Compound	System	Theory	Remark	Chain tilt with respect to the substrate normal [degrees]
pristine MgO(100)	ordered monolayer of the amine C10H6F17N (R-NH2 → RNH2*, R = 1H,1H,2H,2H-perfluorodecyl), coverage 2.84 molecules nm⁻², 1 per surface cell	rev-vdW-DF2	this kind of calculation missed its lab check; such tilts were far too large	43
clean platinum (111) surface	ordered monolayer of the phosphonic acid C8H19O3P (R-PO(OH)2 → RPO3H* + ½ H2, R = octyl), coverage 3.75 molecules nm⁻², 1 per surface cell	rev-vdW-DF2	this kind of calculation missed its lab check; such tilts were far too large	52
pristine RuO2(110)	ordered monolayer of the phosphonic acid C6H7O3P (R-PO(OH)2 → RPO3H* + H*, R = phenyl, H* on a surface anion), coverage 2.55 molecules nm⁻², 1 per surface cell	rev-vdW-DF2	this kind of calculation missed its lab check; r2SCAN+rVV10's magnetism here may be an artefact; such tilts were far too large; without spin, though the layer may be magnetic	37
clean cobalt (0001) surface	ordered monolayer of the carboxylic acid C12H24O3 (R-COOH → RCOO* + ½ H2, R = 11-hydroxyundecyl), coverage 4.76 molecules nm⁻², 1 per surface cell	rev-vdW-DF2	this kind of calculation missed its lab check; such tilts were far too large	34
bare monoclinic HfO2(001) substrate	ordered monolayer of the alcohol C10H5F17O (R-OH → RO* + H*, R = 1H,1H,2H,2H-perfluorodecyl, H* on a surface anion), coverage 1.9 molecules nm⁻², 1 per surface cell	rev-vdW-DF2	this kind of calculation missed its lab check; such tilts were far too large; the reference surface relaxed to a lower form	66
clean α-Al2O3(1-102) surface	ordered monolayer of the amine C18H39N (R-NH2 → RNH2*, R = octadecyl), coverage 4.11 molecules nm⁻², 1 per surface cell	rev-vdW-DF2	this kind of calculation missed its lab check; such tilts were far too large	46
clean tantalum (110) surface	ordered monolayer of the amine C10H6F17N (R-NH2 → RNH2*, R = 1H,1H,2H,2H-perfluorodecyl), coverage 2.61 molecules nm⁻², 1 per surface cell	rev-vdW-DF2	this kind of calculation missed its lab check; such tilts were far too large	50
pristine TiN(100)	ordered monolayer of the amine C4H11N (R-NH2 → RNH2*, R = butyl), coverage 3.74 molecules nm⁻², 1 per surface cell	rev-vdW-DF2	this kind of calculation missed its lab check; such tilts were far too large	65
clean aluminum (111) surface	ordered monolayer of the amine C8H19N (R-NH2 → RNH2*, R = octyl), coverage 3.63 molecules nm⁻², 1 per surface cell	rev-vdW-DF2	this kind of calculation missed its lab check; such tilts were far too large	50